{"formula": "GaN (gallium nitride)", "case": "Si_Ga–V_Ga, charge +1, spin 3/2, about C1 symmetry, nucleus: Ga with 4 N at 1.92 to 1.98 Å, 5.16 Å from the atom with the most spin", "xc": "r2SCAN on HSE06 geometries", "remark": "a state with opposed spins is lower; the ground state is unsure; the isotropic part lacks core polarization; in a test radical the isotropic part was over 25% off the all-electron value", "isotropic hyperfine parameter a(⁶⁹Ga) [MHz]": -38.7, "dipolar hyperfine coupling T(⁶⁹Ga) (A∥ = A_iso + 2T) [MHz]": -0.39}